One Xe atom in amorphous SiC:H dielectric whose H atomic fraction is 42% (represented by Si40C44H60) (at one cell's bottleneck, in a ring of 9 Si and 9 C atoms, centred 1.31 Å from the nearest atom of the undisturbed glass, closest contact Xe to H 2.27 Å) was studied in r2SCAN+rVV10 (remark: the glass is a bond-switching model), where its length of the diffusive jump over the energy barrier equals 4.8 Å, its largest net host-atom displacement for the hop across the barrier equals 2.9 Å, its diffusion barrier of that individual hop from its less stable site, with coarser settings equals 2.14 eV and its hopping barrier for that one jump from its deeper minimum, using coarser settings equals 2.77 eV.
One Kr atom in a-Al2SiO5 (at one cell's bottleneck, in a ring of 3 Al, 3 Si and 6 O atoms, centred 2.19 Å from the nearest atom of the undisturbed glass, closest contact Kr to O 2.56 Å) was studied in r2SCAN+rVV10 (remark: a learned potential made the glass; bonds of the glass change), where its length of the diffusive jump over the energy barrier equals 6.4 Å, its largest net host-atom displacement for the hop across the barrier equals 1.1 Å, its diffusion barrier of that individual hop from its less stable site, with coarser settings equals 0.62 eV and its hopping barrier for that one jump from its deeper minimum, using coarser settings equals 2.38 eV.
Within r2SCAN+rVV10, one Xe atom in a-GeSe2 (at the bottleneck of one simulation cell, centered 2.04 Å from the nearest atom of the unperturbed glass, shortest guest–host contact Xe···Se 3.29 Å) (remark: a learned potential made the glass; the top is approximate, as no saddle converged) is found to have a length of the diffusive jump over the energy barrier of 9.4 Å, a largest net host-atom displacement for the hop across the barrier of 1.2 Å, a diffusion barrier of that individual hop from its less stable site, with coarser settings of 1.17 eV and a hopping barrier for that one jump from its deeper minimum, using coarser settings of 1.34 eV.
One He atom in a-Y2O3 (at one cell's bottleneck, in a ring of 3 Y and 3 O atoms, centred 1.68 Å from the nearest atom of the undisturbed glass, closest contact He to O 2.08 Å) was studied in r2SCAN+rVV10 (remark: a learned potential made the glass; bonds of the glass change), where its length of the diffusive jump over the energy barrier equals 5.1 Å, its largest net host-atom displacement for the hop across the barrier equals 0.8 Å, its diffusion barrier of that individual hop from its less stable site, with coarser settings equals 1.05 eV and its hopping barrier for that one jump from its deeper minimum, using coarser settings equals 1.29 eV.
Within r2SCAN+rVV10, one He atom in a-Sc2O3 (at one cell's bottleneck, in a ring of 4 Sc and 4 O atoms, centred 1.51 Å from the nearest atom of the undisturbed glass, closest contact He to Sc 2.15 Å) (remark: a learned potential made the glass; bonds of the glass change; a lower path may be missing) is found to have a length of the diffusive jump over the energy barrier of 3.9 Å, a largest net host-atom displacement for the hop across the barrier of 1.7 Å, a diffusion barrier of that individual hop from its less stable site, with coarser settings of 0.56 eV and a hopping barrier for that one jump from its deeper minimum, using coarser settings of 1.60 eV.
One He atom in a-TiSi2O6 (at one cell's bottleneck, in a ring of 3 Ti, 3 Si and 6 O atoms, centred 2.26 Å from the nearest atom of the undisturbed glass, closest contact He to O 2.40 Å) was studied in r2SCAN+rVV10 (remark: a learned potential made the glass), where its length of the diffusive jump over the energy barrier equals 5.1 Å, its largest net host-atom displacement for the hop across the barrier equals 0.1 Å, its diffusion barrier of that individual hop from its less stable site, with coarser settings equals 0.22 eV and its hopping barrier for that one jump from its deeper minimum, using coarser settings equals 0.29 eV.
One N2 molecule in amorphous GeO2 (at one cell's bottleneck, in a ring of 7 Ge and 7 O atoms, centred 2.38 Å from the nearest atom of the undisturbed glass, closest contact N to O 2.70 Å) was studied in r2SCAN+rVV10 (remark: a learned potential made the glass), where its length of the diffusive jump over the energy barrier equals 5.8 Å, its largest net host-atom displacement for the hop across the barrier equals 0.1 Å, its diffusion barrier of that individual hop from its less stable site, with coarser settings equals 0.63 eV and its hopping barrier for that one jump from its deeper minimum, using coarser settings equals 0.69 eV.
Within r2SCAN+rVV10, one NH3 molecule in Si36O75H6 model of amorphous SiO2 with a 1:6 OH-to-Si ratio (at the bottleneck of one simulation cell, centered 2.04 Å from the nearest atom of the unperturbed glass, shortest guest–host contact H···O 2.18 Å) (remark: the glass is a bond-switching model; one of the path's saddles is unconfirmed, so the barrier may be too low; a lower path may be missing) is found to have a length of the diffusive jump over the energy barrier of 2.6 Å, a largest net host-atom displacement for the hop across the barrier of 1.5 Å, a diffusion barrier of that individual hop from its less stable site, with coarser settings of 0.18 eV and a hopping barrier for that one jump from its deeper minimum, using coarser settings of 0.25 eV.
One H2 molecule in amorphous SnO2 (at one cell's bottleneck, in a ring of 4 Sn and 4 O atoms, centred 1.6 Å from the nearest atom of the undisturbed glass, closest contact H to O 1.79 Å) was studied in r2SCAN+rVV10 (remark: a learned potential made the glass; for the intact gas, which may also react with the glass), where its length of the diffusive jump over the energy barrier equals 3.5 Å, its largest net host-atom displacement for the hop across the barrier equals 0.7 Å, its diffusion barrier of that individual hop from its less stable site, with coarser settings equals 0.92 eV and its hopping barrier for that one jump from its deeper minimum, using coarser settings equals 2.02 eV.
One triplet O2 molecule in a-La2Si2O7 (at one cell's bottleneck, in a ring of 3 La, 2 Si and 5 O atoms, centred 1.63 Å from the nearest atom of the undisturbed glass, closest contact O to O 2.34 Å) was studied in r2SCAN+rVV10 (remark: a learned potential made the glass; bonds of the glass change; the search can miss sites where the gas takes an electron or reacts; one of the path's saddles is unconfirmed, so the barrier may be too low; a lower path may be missing), where its length of the diffusive jump over the energy barrier equals 4.9 Å, its largest net host-atom displacement for the hop across the barrier equals 1.1 Å, its diffusion barrier of that individual hop from its less stable site, with coarser settings equals 0.75 eV and its hopping barrier for that one jump from its deeper minimum, using coarser settings equals 1.55 eV.
Within r2SCAN+rVV10, one N2 molecule in a-GeSe (at one cell's bottleneck, in a ring of 8 Ge and 5 Se atoms, centred 2.01 Å from the nearest atom of the undisturbed glass, closest contact N to Se 2.78 Å) (remark: a learned potential made the glass; the barrier is only a lower bound for its path; a lower path may be missing; the top is approximate, as no saddle converged) is found to have a length of the diffusive jump over the energy barrier of 3.9 Å, a largest net host-atom displacement for the hop across the barrier of 1.1 Å, a diffusion barrier of that individual hop from its less stable site, with coarser settings of 0.00 eV and a hopping barrier for that one jump from its deeper minimum, using coarser settings of 1.20 eV.
Within r2SCAN+rVV10, one NH3 molecule in a-SiOₓ (x = 1.5, Si44O66 model) (at one cell's bottleneck, in a ring of 9 Si and 6 O atoms, centred 1.85 Å from the nearest atom of the undisturbed glass, closest contact H to O 1.90 Å) (remark: the glass is a bond-switching model; for the intact gas, which may also react with the glass) is found to have a length of the diffusive jump over the energy barrier of 2.8 Å, a largest net host-atom displacement for the hop across the barrier of 0.9 Å, a diffusion barrier of that individual hop from its less stable site, with coarser settings of 0.30 eV and a hopping barrier for that one jump from its deeper minimum, using coarser settings of 0.94 eV.